DFT results

formula, case, method, remark, nuclear quadrupole coupling constant C_Q of ¹⁷O [MHz]
a-Ga-Zn-O (cation ratio Ga:Zn = 1:2), "O atom (bonded to 1 Ga and 2 Zn; 3.81 Å from the defect) at interstitial H (charge -1; as H on metal; nearest metals Zn at 1.6 Å, Zn at 1.7 Å, Ga at 2.5 Å, Zn at 2.9 Å and Zn at 2.9 Å)", HSE06 on r2SCAN geometries, such values missed their lab check; a learned potential made the glass; usually not the lowest form at this charge; includes a lasting rearrangement of the glass, 5.01